Q: What does r²SCAN+rVV10 shifted to the HSE06 gap give for Cs₃HSe (space group Pmmn, No. 59)?
A: The refractive index n (λ → ∞) is 1.95, the electronic dielectric constant is 3.81, the index of refraction at 589 nm is 2.06, the birefringence in the long-wavelength limit is 0.046, the Δn at 589 nm is 0.071 and the Abbe's number is 11.

Task: estimate the r²SCAN shifted to the HSE06 gap result for CaMgGe2S6 (space group C2/c).
Answer: refractive index n (λ → ∞) 2.34, electronic dielectric constant 5.50, index of refraction at 589 nm 2.50, birefringence in the long-wavelength limit 0.063, Δn at 589 nm 0.112 and energy at which direct absorption first reaches 1 per micrometre 2.51 eV

Q: What does r²SCAN shifted to the HSE06 gap give for Na₃VO₃S (space group R3c, No. 161)?
A: The refractive index n (λ → ∞) is 1.88, the electronic dielectric constant is 3.53, the index of refraction at 589 nm is 1.94, the birefringence in the long-wavelength limit is 0.103, the Δn at 589 nm is 0.142 and the Abbe's number is 19.

Task: estimate the r²SCAN+rVV10 shifted to the HSE06 gap result for K₂Mg₂Se₂S (space group C2/m, No. 12).
Answer: refractive index n (λ → ∞) 1.96, electronic dielectric constant 3.85, index of refraction at 589 nm 2.03, birefringence in the long-wavelength limit 0.014, Δn at 589 nm 0.017 and Abbe's number 19

Task: estimate the r²SCAN+rVV10 shifted to the HSE06 gap result for SrSe2 (space group I4/mcm).
Answer: refractive index n (λ → ∞) 2.47, electronic dielectric constant 6.12, index of refraction at 589 nm 2.68, birefringence in the long-wavelength limit 0.431, Δn at 589 nm 0.566 and energy at which direct absorption first reaches 1 per micrometre 2.54 eV

Task: estimate the r²SCAN+rVV10 shifted to the HSE06 gap result for Cs₃Mg₂HgCl₉ (space group P3̄m1, No. 164).
Answer: refractive index n (λ → ∞) 1.79, electronic dielectric constant 3.19, index of refraction at 589 nm 1.82, birefringence in the long-wavelength limit 0.000, Δn at 589 nm 0.001 and Abbe's number 30

Q: What does r²SCAN shifted to the HSE06 gap give for phenakite-type lithium tetrafluoroberyllate?
A: The refractive index n (λ → ∞) is 1.32, the electronic dielectric constant is 1.73, the index of refraction at 589 nm is 1.32, the birefringence in the long-wavelength limit is 0.002, the Δn at 589 nm is 0.002 and the Abbe's number is 130.
In experiments on Li2BeF4 (R-3), the refractive index is 1.3 (rhombohedral) and the size of the birefringence is 0.006 (rhombohedral).

Task: estimate the r²SCAN shifted to the HSE06 gap result for SrVO3Cl (space group Pnma).
Answer: refractive index n (λ → ∞) 2.01, electronic dielectric constant 4.05, index of refraction at 589 nm 2.07, birefringence in the long-wavelength limit 0.123, Δn at 589 nm 0.149 and Abbe's number 23

Task: estimate the r²SCAN+rVV10 shifted to the HSE06 gap result for C₁₂H₁₃NO₄ (space group P1̄, No. 2).
Answer: refractive index n (λ → ∞) 1.79, electronic dielectric constant 3.20, index of refraction at 589 nm 1.87, birefringence in the long-wavelength limit 0.510, Δn at 589 nm 0.658 and Abbe's number 10

Q: What does r²SCAN shifted to the HSE06 gap give for K₂CaH₃F (space group Immm, No. 71)?
A: The refractive index n (λ → ∞) is 1.57, the electronic dielectric constant is 2.46, the index of refraction at 589 nm is 1.60, the birefringence in the long-wavelength limit is 0.020, the Δn at 589 nm is 0.028 and the Abbe's number is 23.

Task: estimate the r²SCAN+U+rVV10 shifted to the HSE06 gap result for YMnCl₆ (space group C2, No. 5).
Answer: refractive index n (λ → ∞) 1.94, electronic dielectric constant 3.74, index of refraction at 589 nm 1.99, birefringence in the long-wavelength limit 0.125, Δn at 589 nm 0.311 and energy at which direct absorption first reaches 1 per micrometre 1.61 eV

Task: estimate the r²SCAN shifted to the HSE06 gap result for In7RhGeO8 (space group F-43m).
Answer: refractive index n (λ → ∞) 2.51, electronic dielectric constant 6.29, index of refraction at 589 nm 2.81, energy at which direct absorption first reaches 1 per micrometre 1.76 eV, calculated absorption onset energy minus bandgap 0.08 eV and energy at which direct absorption first reaches 10 per micrometre 2.83 eV

Q: What does r²SCAN+U shifted to the HSE06 gap give for CsMn(HSO4)(SO4)·2H2O (space group P1)?
A: The refractive index n (λ → ∞) is 1.55, the electronic dielectric constant is 2.41, the index of refraction at 589 nm is 1.56, the birefringence in the long-wavelength limit is 0.025, the Δn at 589 nm is 0.026 and the Abbe's number is 77.

Q: What does r²SCAN+rVV10 shifted to the HSE06 gap give for PbTcO₄Cl (space group C2/m, No. 12)?
A: The refractive index n (λ → ∞) is 2.11, the electronic dielectric constant is 4.44, the index of refraction at 589 nm is 2.22, the birefringence in the long-wavelength limit is 0.137, the Δn at 589 nm is 0.168 and the Abbe's number is 12.

Q: What does r²SCAN+rVV10 shifted to the HSE06 gap give for Rb₂NiS₂ (space group Immm, No. 71)?
A: The refractive index n (λ → ∞) is 2.13, the electronic dielectric constant is 4.55, the index of refraction at 589 nm is 2.24, the birefringence in the long-wavelength limit is 0.454, the Δn at 589 nm is 0.568 and the Abbe's number is 14.

Q: What does r²SCAN+U shifted to the HSE06 gap give for MnZrNbO₆ (space group P4₂nm, No. 102)?
A: The refractive index n (λ → ∞) is 2.23, the electronic dielectric constant is 4.95, the index of refraction at 589 nm is 2.31, the birefringence in the long-wavelength limit is 0.200, the Δn at 589 nm is 0.216 and the Abbe's number is 18.

Q: What does r²SCAN+U+rVV10 shifted to the HSE06 gap give for CdFe₂Br₈ (space group C2/m, No. 12)?
A: The refractive index n (λ → ∞) is 2.02, the electronic dielectric constant is 4.09, the index of refraction at 589 nm is 2.19, the birefringence in the long-wavelength limit is 0.148, the Δn at 589 nm is 0.235 and the Abbe's number is 5.5.

Task: estimate the r²SCAN shifted to the HSE06 gap result for Na₂AuF₈ (space group C2/m, No. 12).
Answer: refractive index n (λ → ∞) 1.64, electronic dielectric constant 2.69, index of refraction at 589 nm 1.68, birefringence in the long-wavelength limit 0.171, Δn at 589 nm 0.204 and Abbe's number 21

Q: What does r²SCAN+rVV10 shifted to the HSE06 gap give for Ba₂In₅P₅ (space group Pnma, No. 62)?
A: The refractive index n (λ → ∞) is 3.36, the electronic dielectric constant is 11.3, the index of refraction at 589 nm is 4.07, the birefringence in the long-wavelength limit is 0.115, the Δn at 589 nm is 0.464 and the energy at which direct absorption first reaches 1 per micrometre is 1.22 eV.

Q: What does r²SCAN+U+rVV10 shifted to the HSE06 gap give for Co(NO3)2·2H2O (space group P21/c)?
A: The refractive index n (λ → ∞) is 1.68, the electronic dielectric constant is 2.82, the index of refraction at 589 nm is 1.71, the birefringence in the long-wavelength limit is 0.236, the Δn at 589 nm is 0.253 and the Abbe's number is 32.

Task: estimate the r²SCAN shifted to the HSE06 gap result for NaCd₂PuO₆ (space group R3, No. 146).
Answer: refractive index n (λ → ∞) 2.20, electronic dielectric constant 4.84, index of refraction at 589 nm 2.35, birefringence in the long-wavelength limit 0.045, Δn at 589 nm 0.058 and Abbe's number 8.9

Q: What does r²SCAN+rVV10 shifted to the HSE06 gap give for IrICl₂ (space group P1̄, No. 2)?
A: The refractive index n (λ → ∞) is 2.37, the electronic dielectric constant is 5.64, the index of refraction at 589 nm is 2.54, the birefringence in the long-wavelength limit is 0.310, the Δn at 589 nm is 0.392 and the energy at which direct absorption first reaches 1 per micrometre is 2.80 eV.

Task: estimate the r²SCAN shifted to the HSE06 gap result for GaVO₄ (gallium vanadate) (space group Cmcm, No. 63).
Answer: refractive index n (λ → ∞) 2.07, electronic dielectric constant 4.29, index of refraction at 589 nm 2.13, birefringence in the long-wavelength limit 0.088, Δn at 589 nm 0.087 and Abbe's number 27

Task: estimate the r²SCAN shifted to the HSE06 gap result for Mg₂HgCdS₄ (space group I4̄2m, No. 121).
Answer: refractive index n (λ → ∞) 2.22, electronic dielectric constant 4.93, index of refraction at 589 nm 2.36, birefringence in the long-wavelength limit 0.003, Δn at 589 nm 0.013 and energy at which direct absorption first reaches 1 per micrometre 2.61 eV

Task: estimate the r²SCAN shifted to the HSE06 gap result for FeSi₄P₄ (space group P1, No. 1).
Answer: refractive index n (λ → ∞) 3.61, electronic dielectric constant 13.0, index of refraction at 589 nm 4.13, birefringence in the long-wavelength limit 0.158, Δn at 589 nm 0.240 and energy at which direct absorption first reaches 1 per micrometre 2.35 eV

Q: What does r²SCAN shifted to the HSE06 gap give for K3Ti2NbO8 (space group P-3m1)?
A: The refractive index n (λ → ∞) is 1.92, the electronic dielectric constant is 3.67, the index of refraction at 589 nm is 1.97, the birefringence in the long-wavelength limit is 0.114, the Δn at 589 nm is 0.122 and the Abbe's number is 24.

Q: What does r²SCAN+rVV10 shifted to the HSE06 gap give for C3H3O3N3 (space group C2/c)?
A: The refractive index n (λ → ∞) is 1.67, the electronic dielectric constant is 2.77, the index of refraction at 589 nm is 1.69, the birefringence in the long-wavelength limit is 0.395, the Δn at 589 nm is 0.417 and the Abbe's number is 44.

Q: What does r²SCAN+rVV10 shifted to the HSE06 gap give for C₂H₅N₃S₂ (space group P2₁, No. 4)?
A: The refractive index n (λ → ∞) is 1.97, the electronic dielectric constant is 3.89, the index of refraction at 589 nm is 2.06, the birefringence in the long-wavelength limit is 0.448, the Δn at 589 nm is 0.549 and the Abbe's number is 13.

Q: What does r²SCAN shifted to the HSE06 gap give for CsNa₃(NO₃)₄ (space group R32, No. 155)?
A: The refractive index n (λ → ∞) is 1.54, the electronic dielectric constant is 2.38, the index of refraction at 589 nm is 1.56, the birefringence in the long-wavelength limit is 0.223, the Δn at 589 nm is 0.239 and the Abbe's number is 41.

Task: estimate the r²SCAN+U shifted to the HSE06 gap result for Na₂Ni(CO₃)₂ (space group R3̄, No. 148).
Answer: refractive index n (λ → ∞) 1.65, electronic dielectric constant 2.72, index of refraction at 589 nm 1.67, birefringence in the long-wavelength limit 0.187, Δn at 589 nm 0.199 and Abbe's number 52

Task: estimate the r²SCAN shifted to the HSE06 gap result for KHC3O2 (space group P21/c).
Answer: refractive index n (λ → ∞) 1.83, electronic dielectric constant 3.36, index of refraction at 589 nm 1.96, birefringence in the long-wavelength limit 0.498, Δn at 589 nm 0.644 and Abbe's number 5.8

Task: estimate the r²SCAN shifted to the HSE06 gap result for Cu2AsO5 (space group Cmcm).
Answer: refractive index n (λ → ∞) 3.09, electronic dielectric constant 9.57, index of refraction at 589 nm 2.94, birefringence in the long-wavelength limit 0.704, Δn at 589 nm 0.236 and energy at which direct absorption first reaches 1 per micrometre 1.12 eV